DFT results

sodium cadmium indium telluride NaCd2InTe4 (space group I-42m) by r²SCAN+rVV10 → formation energy -0.60 eV/atom
SrPd3P2 (space group C2/m) by DFT (r2SCAN) → formation energy -0.82 eV/atom
cesium nickel fluoride Cs6Ni5F16 (space group Cmce) by r²SCAN+U → formation energy -2.65 eV/atom
NaInTe2 (space group I4/mcm) by hybrid DFT (HSE06) → formation energy -0.71 eV/atom